## the reaction Ru(hfac)* → Ru(CF3C(O)CC(CF3)O)* + H* on Ru(0001), hfac: hexafluoroacetylacetonate
r2SCAN+rVV10//rev-vdW-DF2 results
remark: this method puts whole depositions too far uphill
ΔE_r (each adsorbed species calculated separately): -0.18 eV

## the reaction CH3CHCH* → CH3CCH* + H* on Mo(110)
optB88-vdW//rev-vdW-DF2 results
remark: not checked against measurements
ΔE_r (each adsorbed species calculated separately): -1.16 eV